crystal; system; method; result
solid Al2(C5H9O2)2(C4H9)4 (C5H9O2 has SMILES [O-]CC1CCCO1, C4H9 has SMILES [CH2-]C(C)C); molecular crystal, space group P-1, 1 formula unit per primitive cell; rev-vdW-DF2; "mean Al-O bond length 2.009 Å; mean Al-C bond length 1.998 Å; shortest intermolecular H-H contact 2.10 Å; shortest intermolecular C-H contact 2.87 Å; shortest intermolecular C-C contact 3.62 Å"
solid Al(C5H7O3)3 (C5H7O3 has SMILES COC(=O)C=C(C)[O-]); molecular crystal, space group P-1, 2 formula units per primitive cell; rev-vdW-DF2; "mean Al-O bond length 1.897 Å; shortest intermolecular O-H contact 2.39 Å; shortest intermolecular H-H contact 2.29 Å; shortest intermolecular C-H contact 2.86 Å; shortest intermolecular Al-C contact 4.34 Å"
solid Al(CH2tBu)2(acac) (CH2tBu has SMILES CC(C)(C)[CH2-]); molecular crystal, space group P-1, 2 formula units per primitive cell, hypothetical packing copied from the In analogue; rev-vdW-DF2; "mean Al-O bond length 1.855 Å; mean Al-C bond length 1.989 Å; shortest intermolecular C-H contact 2.65 Å; shortest intermolecular H-H contact 2.19 Å; shortest intermolecular O-H contact 2.74 Å; shortest intermolecular Al-O contact 3.60 Å"
solid Al2(C12H27O4Si)2(Me)4 (C12H27O4Si has SMILES CC(C)(C)O[Si]([O-])(OC(C)(C)C)OC(C)(C)C); molecular crystal, space group Pnn2, 2 formula units per primitive cell; rev-vdW-DF2; "mean Al-O bond length 1.885 Å; mean Al-C bond length 1.972 Å; shortest intermolecular C-H contact 2.71 Å; shortest intermolecular H-H contact 2.19 Å; shortest intermolecular C-C contact 3.73 Å"